First-principles data

compound & space group & system & method & result \\
\hline
Ge8SiC7 & P3m1, #156 & (0001) in-plane biaxial strain of +1.6%, no out-of-plane cell relaxation & rev-vdW-DF2 & average DOS within approximately ±0.4 eV of the Fermi level 0.248 states/eV per atom; strain energy Es 5.123 meV/atom; mean in-plane stress σ∥ (positive = tensile) 3.701 GPa \\
ordered WTe1.75S0.25 & Pm, #6 & +0.75% isotropic strain within the (001) plane & HSEsol & average DOS within approximately ±0.4 eV of the Fermi level 0.152 states/eV per atom \\
IrMnO4 & P2_1, #4 & fixed MnCoO4 cell & DFT (LDA) & average DOS within approximately ±0.4 eV of the Fermi level 0.471 states/eV per atom; electron spin polarization in an energy window around EF 28.13 %; highest spin moment of any atom 2.468 μB \\
LaCuO3 & R-3c & - & DFT (r2SCAN) & average DOS within approximately ±0.4 eV of the Fermi level 0.247 states/eV per atom \\